Calculated properties

1. OH adsorbed on GaN(0001), with H on three in four of the top Ga atoms, coverage 0.95 per nm², intact: RPBE-D3//r2SCAN+rVV10 (remark: not checked against measurements; a self-trapped state could be lower; the gap nearly closes, so it's sensitive to the cell and method; the slab has an unscreened polarization field; at best metastable, as a reacted form is lower in r2SCAN+rVV10; a bond of the surface opens) adsorption energy (negative if bound) -1.98 eV
2. MoF6/MgO(100), clean surface, adsorbed without dissociation, 0.71/nm²: HSE06-D3//r2SCAN+rVV10 (remark: not checked against measurements; a bond of the surface opens) adsorption energy (negative if bound) -2.36 eV
3. SiH3(NiPr2)/GaAs(110), clean surface, adsorbed without dissociation, 0.74/nm²: ωB97M-V//r2SCAN+rVV10 (remark: the same calculation in r2SCAN+rVV10 missed its lab check) adsorption energy (negative if bound) -0.86 eV
4. Si3H8 adsorbed on I-precovered (5.9 nm⁻²) Si-terminated Mo3Si(110), surface cell area 1.35 nm²: RPBE//rev-vdW-DF2 (remark: the same calculation in rev-vdW-DF2 missed its lab check on clean surfaces; it may split as it lands) adsorption energy (negative if bound) 0.22 eV
5. CO adsorbed on α-quartz SiO2(10-10) with 7.6 vicinal silanols per nm², coverage 0.76 per nm², intact: r2SCAN+rVV10 (remark: this method missed its lab check) adsorption energy (negative if bound) -0.20 eV
6. Sc(N(CH3)2)3 adsorbed on Al/Sc-terminated Al3Sc(111) precovered with 3.4 N(CH3)2 per nm², surface cell area 2.03 nm²: r2SCAN+rVV10//rev-vdW-DF2 (remark: the same calculation in rev-vdW-DF2 missed its lab check on clean surfaces; the layer rearranges into a higher form than its reference, and a lower one may exist; an adsorbed state may be short-lived) adsorption energy (negative if bound) -1.42 eV, change in adsorption energy from the clean surface (positive if weaker) 1.52 eV
7. CH3 adsorbed on Si-terminated NbSi2(10-12) precovered with 16.3 F per nm², 1.53 nm² cell: rev-vdW-DF2 (remark: this method missed its lab check on clean surfaces; the surface itself rearranges; the layer rearranges into a higher form than its reference, and a lower one may exist; the layer has a lower arrangement that the search missed; may include a further rebuilding of the surface) adsorption energy (negative if bound) -2.25 eV, change in adsorption energy from the clean surface (positive if weaker) 0.30 eV
8. CF2 adsorbed on bare GaP(110), coverage 0.80 per nm², intact: rev-vdW-DF2//r2SCAN+rVV10 (remark: the same calculation in r2SCAN+rVV10 missed its lab check; a bond of the surface opens) adsorption energy (negative if bound) -1.30 eV
9. N2 adsorbed on Mo(110) precovered with 2.3 (EtCp) per nm², 1.75 nm² cell: rev-vdW-DF2 (remark: this method missed its lab check on clean surfaces) adsorption energy (negative if bound) -1.37 eV
10. EtSH adsorbed on hydroxylated monoclinic ZrO2(-111), with 2.3 terminal OH, 2.3 bridging OH and 2.3 H2O per nm², adsorbed without dissociation, 0.75/nm²: ωB97M-V//r2SCAN+rVV10 (remark: not checked against measurements) adsorption energy (negative if bound) -0.97 eV
11. adsorbed SiH2I2 on the mixed Ni/Si-terminated (111) surface of NiSi with an ethylcyclopentadienyl (EtCp) precoverage of 1.9 per nm², surface cell area 1.54 nm²: RPBE//rev-vdW-DF2 (remark: the same calculation in rev-vdW-DF2 missed its lab check on clean surfaces) adsorption energy (negative if bound) 0.39 eV
12. ZrCp(NMe2)3 adsorbed on hydroxylated rutile SnO2(110), with 4.7 terminal OH and 4.7 bridging OH per nm², adsorbed without dissociation, 0.78/nm²: rev-vdW-DF2//r2SCAN+rVV10 (remark: not checked against measurements; the gap nearly closes, so it's sensitive to the cell and method; depends on the slab's thickness; at best metastable, as a reacted form is lower in r2SCAN+rVV10) adsorption energy (negative if bound) -0.86 eV
13. GaEt3 adsorbed on fluorinated bixbyite Y2O3(111), with 3.1 bridging F per nm², adsorbed without dissociation, 0.52/nm²: rev-vdW-DF2//r2SCAN+rVV10 (remark: not checked against measurements) adsorption energy (negative if bound) -1.54 eV
14. SiH4 on the Si/Ti-terminated C54 TiSi2(131) surface (a < b < c setting): rev-vdW-DF2 (remark: this method missed its lab check; some starts fell apart, so it may be short-lived) adsorption energy (negative if bound) -1.11 eV
15. SiH2Cl2 on chlorinated α-Al2O3(0001) whose surface carries 5.1 terminal Cl and 5.1 bridging OH groups per square nanometre, adsorbed without dissociation, 0.73/nm²: HSE06-D3//r2SCAN+rVV10 (remark: not checked against measurements) adsorption energy (negative if bound) -0.27 eV
16. atomic I adsorbed on Si-terminated TaSi2(10-12) precovered with 17.7 Ta per nm², 1.53 nm² cell: r2SCAN+rVV10//rev-vdW-DF2 (remark: the same calculation in rev-vdW-DF2 missed its lab check on clean surfaces; the surface itself rearranges; the layer has a lower arrangement that the search missed) adsorption energy (negative if bound) -4.49 eV
17. Ir(100) with adsorbed HF: r2SCAN+rVV10//rev-vdW-DF2 (remark: the same calculation in rev-vdW-DF2 missed its lab check) adsorption energy (negative if bound) -0.25 eV
18. adsorbed N2 on Ru(0001) bearing 1.3 preadsorbed 1,5-cyclooctadiene (cod) molecules per nm², 1.59 nm² cell, cod: 1,5-cyclooctadiene: optB88-vdW//rev-vdW-DF2 (remark: the same calculation in rev-vdW-DF2 missed its lab check on clean surfaces) adsorption energy (negative if bound) -0.77 eV
19. SiH3N(CH3)2 on Si-terminated tetragonal MoSi2(112) in the presence of preadsorbed bromine (6.5 × 10¹⁴ atoms/cm²), surface cell area 1.24 nm²: RPBE//rev-vdW-DF2 (remark: the same calculation in rev-vdW-DF2 missed its lab check on clean surfaces; the surface itself rearranges; the layer rearranges into a higher form than its reference, and a lower one may exist; the layer has a lower arrangement that the search missed) adsorption energy (negative if bound) 1.62 eV, change in adsorption energy from the clean surface (positive if weaker) 1.84 eV
20. HCl adsorbed on Si-terminated IrSi(011) (axes b < a < c) with 10.2 P per nm² adsorbed beforehand, surface cell area 1.57 nm²: RPBE//rev-vdW-DF2 (remark: the same calculation in rev-vdW-DF2 missed its lab check on clean surfaces) adsorption energy (negative if bound) 0.05 eV, change in adsorption energy from the clean surface (positive if weaker) 0.06 eV
21. Hacac adsorbed on Rh(100), Hacac: acetylacetone (enol): r2SCAN+rVV10//rev-vdW-DF2 (remark: the same calculation in rev-vdW-DF2 missed its lab check) adsorption energy (negative if bound) -2.62 eV, formation energy (against CH4(g), H2O(g) and H2(g)) 3.40 eV
22. dicobalt hexacarbonyl tert-butylacetylene adsorbed on a free monolayer of WS2, adsorbed without dissociation, 0.72/nm²: RPBE-D3//r2SCAN+rVV10 (remark: not checked against measurements) adsorption energy (negative if bound) -0.87 eV
23. adsorbed SiH2I2 on the mixed Co/Si-terminated (100) surface of CoSi with an ethylcyclopentadienyl (EtCp) precoverage of 1.9 per nm², surface cell area 1.56 nm²: RPBE//rev-vdW-DF2 (remark: the same calculation in rev-vdW-DF2 missed its lab check on clean surfaces; it may split as it lands) adsorption energy (negative if bound) -0.93 eV
24. atomic Cl adsorbed on Ni-terminated δ-Ni2Si(100) (axes b < a < c) precovered with 15.3 Si per nm², 1.05 nm² cell: r2SCAN+rVV10//rev-vdW-DF2 (remark: the same calculation in rev-vdW-DF2 missed its lab check on clean surfaces) adsorption energy (negative if bound) -3.55 eV, change in adsorption energy from the clean surface (positive if weaker) 0.14 eV
25. HNMe2 adsorbed on InP(100)-(2×2), ending in P dimers with one H each, adsorbed without dissociation, 0.72/nm²: r2SCAN+rVV10 (remark: not checked against measurements) adsorption energy (negative if bound) -0.66 eV
26. pyridine adsorbed on bare amorphous HfO2, coverage 0.84 per nm², intact: r2SCAN+rVV10 (remark: not checked against measurements; one small patch, and a learned potential made the glass) adsorption energy (negative if bound) -1.91 eV
27. iPrOH adsorbed on Si(111), with one Cl on each top Si atom, adsorbed without dissociation, 0.87/nm²: HSE06-D3//r2SCAN+rVV10 (remark: not checked against measurements) adsorption energy (negative if bound) -0.26 eV
28. adsorbed Al(CH3)3 on the mixed Al/Ni-terminated (110) surface of NiAl with an ethylcyclopentadienyl (EtCp) precoverage of 3.0 per nm², surface cell area 1.64 nm²: rev-vdW-DF2 (remark: this method missed its lab check on clean surfaces; it may split as it lands) adsorption energy (negative if bound) -0.81 eV
29. MoCl5 on the fluorinated β-Ga2O3(010) surface carrying 2.9 terminal and 8.7 bridging F atoms per nm², adsorbed without dissociation, 0.73/nm²: HSE06-D3//r2SCAN+rVV10 (remark: not checked against measurements; the surface is metastable, as it has a lower form; at best metastable, as a reacted form is lower in r2SCAN+rVV10) adsorption energy (negative if bound) -1.87 eV
30. TaCl5 adsorbed on bare AlN(10-10), coverage 1.08 per nm², intact: HSE06-D3//r2SCAN+rVV10 (remark: not checked against measurements; partly dissociated, with a bond stretched by over 18%; at best metastable, as a reacted form is lower in r2SCAN+rVV10) adsorption energy (negative if bound) -6.18 eV
31. Co(EtCp)2 adsorbed on Co/Si-terminated CoSi2(110): optB88-vdW//rev-vdW-DF2 (remark: the same calculation in rev-vdW-DF2 missed its lab check) adsorption energy (negative if bound) -1.89 eV, formation energy (against Co(s), CH4(g) and H2(g)) 12.60 eV
32. atomic Cl adsorbed on Ru/Si-terminated CsCl-type RuSi(110) precovered with 13.4 O per nm², surface cell area 0.97 nm²: optB88-vdW//rev-vdW-DF2 (remark: the same calculation in rev-vdW-DF2 missed its lab check on clean surfaces; the surface itself rearranges; the layer rearranges into a higher form than its reference, and a lower one may exist; an adsorbed state may be short-lived; the layer has a lower arrangement that the search missed; may include a further rebuilding of the surface) adsorption energy (negative if bound) -2.96 eV, change in adsorption energy from the clean surface (positive if weaker) 0.03 eV